amorphous InGaZnO4 of low density (5.24 g/cm³), O atom (bonded to 1 In, 1 Ga and 2 Zn at 1.84 to 2.57 Å), defect-free, quenched sample 1 / HSE06 on r2SCAN geometries (remark: such values missed their lab check; a learned potential made the glass) / quadrupole coupling C_Q of ¹⁷O 2.47 MHz
a-MgSiO$_{3}$, reaction Mg-O + H2O → Mg-OH + H-O of one molecule with one Mg-O bond, at one 1.99 Å bond picked as typical, with the attacked Mg bonded to 5 O, and the leaving O to 1 Si and 2 Mg at angles of 121° and 145° to the bond, at the transition state / r2SCAN+rVV10 (remark: a learned potential made the glass; other bonds change too; the attacked bond doesn't fully break; the product is barely a minimum) / distance from the attacked Mg to the leaving O 2.46 Å / distance from the attacked Mg to the molecule's O 2.05 Å / distance from the molecule's O to the transferred H 1.74 Å / distance from the leaving O to the transferred H 1.00 Å
amorphous In-Ga-Zn oxide (In:Ga:Zn = 1:4:1), Zn atom (bonded to 4 O; 2.51 Å from the defect) at interstitial H (charge -1; as H on metal; nearest metals Ga at 1.6 Å, Zn at 2.5 Å, Ga at 2.7 Å, In at 2.9 Å and In at 3.3 Å) / DFT (r2SCAN) (remark: such values missed their lab check; a learned potential made the glass; usually not the lowest form at this charge) / quadrupole coupling C_Q of ⁶⁷Zn -23.8 MHz / field-gradient asymmetry η 0.27
capture of a free electron by vapor-phase SeO(OH) with dissociation to SeO⁻ + OH / B2GP-PLYP-D3(BJ)//ωB97X-D3(BJ) (remark: not checked against measurements) / thermochemical threshold energy at 0 K 1.17 eV
dissociation of adsorbed CFO into adsorbed CF and O on Cu(111) / r2SCAN+rVV10//rev-vdW-DF2 (remark: not checked against measurements) / reaction energy (each species adsorbed separately) 1.16 eV
beta-Si3N4 (P63/m), C on N's site next to C on Si's site, charge +2, spin 1/2, on the N site with 3 Si at a mean 1.73 Å, about Cs symmetry, nucleus: C with 2 N at 1.36 Å and 1 C at 1.47 Å, part of the defect, 1.47 Å from the atom with the most spin / hybrid DFT (HSE06) / principal ¹³C hyperfine value (smallest in size) -31.8 MHz / principal ¹³C hyperfine value (middle in size) -33.9 MHz / principal ¹³C hyperfine value (largest in size) -37.7 MHz / core-polarization part of the isotropic ¹³C hyperfine coupling 3.09 MHz
amorphous SiO$_{2}$ slab bearing 4.1 OH per square nanometer of surface, band of the antisymmetric Si-O stretch of O bonded to two Si (one mode per cell) at the reacting site after the step O-H* + Si2Cl6 → O-Si(SiCl3)Cl2* + HCl (SiCl3 = trichlorosilyl), slab model with a cell area of 1.5 nm² / r2SCAN+rVV10 (remark: such values missed their lab check in r2SCAN+rVV10; one small patch, and a learned potential made the glass; the product may have lower forms) / harmonic wavenumber 1147 cm-1 / harmonic wavenumber with D in place of H 1147 cm-1
a free-standing (010) film of 6 cation layers cut from antipolar orthorhombic (Pbca) Hf0.5Zr0.5O2, indexed on a 10.0 × 5.2 × 5.1 Å cell, Hf and Zr in alternate planes, with 2 H2O taken up on each face per 51 Å² cell / r2SCAN+rVV10 (remark: not checked against measurements; sensitive to the arrangement of H) / magnitude of the difference between its faces' vacuum levels 0.26 eV / change in ionisation energy from the bare film (from the bulk band edge, mean of both faces) -1.44 eV
diamond cubic Si (Fd-3m), interstitial C, in its lowest form at each charge / DD-r2SCAN / lowest principal value of the elastic dipole (positive if it expands the crystal) (charge 0) -5.0 eV / middle principal value of the elastic dipole (positive if it expands the crystal) (charge 0) 4.2 eV / highest principal value of the elastic dipole (positive if it expands the crystal) (charge 0) 15.4 eV
baddeleyite (zirconium(IV) oxide), Re at the Zr position, total magnetization (μB): 0 for q = +3, 1 for q = +2 / hybrid DFT (HSE06) (remark: such barriers missed their lab check, and real ones can be far lower) / Marcus capture barrier (electron capture at charge +3) 2.39 eV
the aqueous conversion of [VO2(H2PO4)(OH)]⁻ (tetrahedral, singlet, ligand bound by 1 phosphoryl O, protonated at phosphoryl O ×2) to [VO2(HPO4)(H2O)]⁻ (trigonal bipyramidal, singlet, ligand bound by 2 phosphoryl O, protonated at phosphoryl O), balanced by liquid water; ligand, in any protonation state: phosphate / ωB97M-V/SMD//B3LYP-D4 with 12 explicit outer waters and a learned potential's vibrations (remark: not checked against measurements; unsure by about 10 kJ/mol) / standard Gibbs energy change at 25 °C 14.0 kJ/mol
4H-carborundum (P6$_{3}$mc), native C interstitial next to a N interstitial defect, 4H polytype, charge -1, on the C site with 4 Si at 1.89 Å, atom: N with 1 C at 1.45 Å and 2 Si at 1.65 to 1.71 Å, part of the defect / PBEsol ΔSCF on r2SCAN geometries (remark: such values missed their lab check) / core-level N 1s binding-energy shift (relative to N on C's site at charge +1) -2.59 eV
an SnS-type monolayer of GeS, at +4% biaxial strain, in a form with the polar displacement turned along the zigzag axis, on the polar form's lattice / r2SCAN+rVV10 (remark: not checked against measurements) / energy relative to the polar form 949.49 meV per 4-atom cell
As1 Cu1 Li2 (P6$_{3}$/mmc), r2SCAN-relaxed structure / DFT (r2SCAN) / ballistic conductance per area (across the (0001) plane) 0.0547 ×10¹⁵ S/m² / ballistic conductance per area (across the (10-10) plane) 0.141 ×10¹⁵ S/m² / ballistic conductance per area (across the (11-20) plane) 0.142 ×10¹⁵ S/m² / ballistic conductance per area (across the (10-11) plane) 0.133 ×10¹⁵ S/m²
clean ruthenium (0001) surface, HfCl4 adsorbed on a full inhibitor layer of aniline (bound by aniline → C6H6N* + ½ H2; 1.9 per nm²), less one molecule per cell,, 1.57 nm² periodic slab model / r2SCAN+rVV10 (remark: not checked against measurements) / molecular adsorption energy (negative if bound) -3.45 eV
surface step BH$_{2}$OC(CF$_{3}$)(CHC(CF$_{3}$)(O))* → BHOC(CF$_{3}$)(CHC(CF$_{3}$)(O))* + H* on the Rh(211) surface / optB88-vdW//rev-vdW-DF2 (remark: the same calculation in rev-vdW-DF2 missed its lab check) / activation barrier from the adsorbed reactant 0.23 eV / energy of the transition state relative to the gas-phase reactant -2.57 eV